MnNiSe2 (P-3m1) by r2SCAN+rVV10 → density of states within about 0.4 eV of the Fermi level 0.605 states/eV per atom, spin polarisation near the Fermi level -25.18 %, largest spin moment on one atom 4.544 μB
tetragonal Ca1 Mn1 Sb2 (P4/nmm, #129), (100) surface, 10.7 Å film by rev-vdW-DF2 (remark: not the ground state) → density of states within about 0.2 eV of the Fermi level 0.687 states/eV per atom, spin polarisation near the Fermi level -9.49 %, largest spin moment on one atom 2.763 μB
orthorhombic Na1 Nb3 O8 (Pmmn, #59), Nb-site Zr (4-fold site), 1 in 12 by HISS (remark: doubtful) → theoretical widest gap near the Fermi level 2.353 eV
chalcopyrite CuAlS2 (I-42d), Sb substituting for Al, 1 in 8 by PBEsol → substitution energy 3.42 eV
orthorhombic Cu1 Mg1 O4 V1 (Cmcm, #63), vanadium-site Nb, 1 in 6 by HSE06 → theoretical widest gap near the Fermi level 2.891 eV, theoretical gap between filled and empty levels 2.891 eV
tetragonal Na1 Se2 (I-42d, #122), Se-site S (4-fold site), 1 in 32 by HSE06 (remark: doubtful: it includes the strain energy of another functional's geometry) → substitution energy 0.07 eV
trigonal Al1 Ge1 La1 Pb1 (P3m1, #156) by SevenNet-0 (machine-learned potential) → bulk modulus 48 GPa
rhombohedral S3 Sr4 (R-3m, #166), (10-11) surface, 10.9 Å film by PET-MAD-S 1.6 (machine-learned potential) → surface energy 0.90 J/m²
Ga2AsSb (I-42d), (110) surface, 8.4 Å film by r2SCAN → surface energy 0.62 J/m²
orthorhombic Fe1 Ge1 Mn1 (Pmmn, #59), (010) surface, 5.7 Å film by HSE06 → density of states within about 0.2 eV of the Fermi level 0.235 states/eV per atom, spin polarisation near the Fermi level 3.98 %, largest spin moment on one atom 4.313 μB
SrMgZn2Ge2 (P-3m1), neutral Ge interstitial, 24-atom cell, from the pure elements by HSE06 (remark: doubtful: it includes the strain energy of another functional's geometry) → formation energy 2.68 eV
tetragonal Ag1 Ba1 Na1 Se4 Sn1 (I-4, #82), (100) surface, 3.7 Å film by PBEsol+D3(BJ)+SOC → surface energy 0.50 J/m²
NaCl-type KBr, (001) surface, 9.8 Å film by HSE06 → share of 589 nm light that the free film absorbs 0.000 %, share of 193 nm light that the free film absorbs 2.277 %
hexagonal Fe1 P1 Ti1 (P-62m, #189), (10-10) surface, 10.2 Å film by PBEsol+DMFT → largest lasting moment of a d shell in the paramagnet 1.594 μB, largest instantaneous moment of a d shell 2.206 μB
SrRh2Bi2 (P21/m), (100) surface, 9.6 Å film by WC → density of states within about 0.2 eV of the Fermi level 0.734 states/eV per atom
orthorhombic Hg2 In1 Rb1 Te4 (I222, #23), (010) surface, 4.4 Å film by mTASK → theoretical smallest direct gap 3.186 eV
triclinic Au1 Cu1 Sn3 (P-1, #2), neutral Sn vacancy (5-fold site), 30-atom cell, from the pure elements by SevenNet-0 (machine-learned potential) → formation energy 0.44 eV
tetragonal Ge1 Ru8 Si7 (P4/mmm, #123), neutral Ru vacancy (next to 8 Si), 32-atom cell, from the pure elements by PBEsol → formation energy 2.59 eV
trigonal Ag1 Co1 (P-3m1, #164) by HSE06 → theoretical band gap 0.00 eV
Ba2Mg3Si4 (P-1), Zr substituting for Ba (14-fold site), 1 in 8 by r2SCAN+SOC → density of states within about 0.4 eV of the Fermi level 0.327 states/eV per atom
In5Al3P3As5 (Pm), neutral As vacancy (site 4 of 5), 32-atom cell by PBEsol0 (remark: doubtful: the run may have ended in a false, metastable or unconverged electronic or spin state) → theoretical widest gap near the Fermi level 0.537 eV, theoretical gap between filled and empty levels 0.000 eV, net spin moment of the cell 0.250 μB, largest spin moment on one atom 0.026 μB
tetragonal Ni3 Si1 (I4/mmm, #139), (100) surface, 8.7 Å film by r2SCAN+rVV10 → theoretical band gap 0.00 eV [measured: bulk Ni3 Si1 (Pm-3m): band gap 0 eV (metallic, no gap)]
tetragonal Ti1 W2 (I4/mmm, #139) by MACE-MPA-0 (machine-learned potential) → volume 16.2 Å³ per atom
tetragonal Ni1 Pd2 (I4/mmm, #139), neutral H at an interstitial site, 27-atom cell, Pd-rich by r2SCAN (remark: doubtful: the cells may be in different spin or electronic states, so their differences needn't come from the stated change) → formation energy -0.05 eV
rhombohedral Ge1 Sb3 (R-3m, #166) by LDA → bulk modulus 43 GPa
rhombohedral Co3 O6 Te1 (R3, #146), Co-site Al (site 3 of 3), 1 in 12 by HSE06 (remark: not the ground state) → net spin moment of the cell 32.25 μB, largest spin moment on one atom 2.666 μB
CaGaI3 (C2/m), neutral Ca vacancy, 30-atom cell by PBE0 → theoretical widest gap near the Fermi level 2.867 eV, theoretical gap between filled and empty levels 2.867 eV
tetragonal Cl4 Pa1 (I4_1/amd, #141), (110) surface, 11.7 Å film by PBEsol → largest spin moment on one atom 1.049 μB
Cu2HgSiS4 (Pmn21), Nb substituting for Si, 1 in 4 by evGW0@r2SCAN → theoretical widest gap near the Fermi level 0.603 eV
rhombohedral Li2 Na2 P2 Sr1 (R-3m, #166), (11-20) surface, 8.8 Å film by HSE06 → surface energy 0.69 J/m²
tetragonal B4 Y1 (P4/mbm, #127), B-site Br (site 2 of 3), 3.12% Br by PBEsol → density of states within about 0.4 eV of the Fermi level 0.161 states/eV per atom
MgScTiS4 (Imma) by r2SCAN → formation energy -1.84 eV per atom